Simulation summary

Task: estimate the HSE06 on r²SCAN geometries result for an O atom (bonded to 1 In, 1 Ga and 1 Zn; 3.79 Å from the defect) at an O vacancy (charge 0; the missing O was bonded to 2 In, 1 Ga and 1 Zn; nearest metals Ga at 1.4 Å, Zn at 1.6 Å, In at 2.5 Å, In at 2.9 Å and Ga at 3.1 Å) in amorphous InGaZnO4 of low density (5.53 g/cm³) (remark: such values missed their lab check; a learned potential made the glass).
Answer: ¹⁷O C_Q 6.08 MHz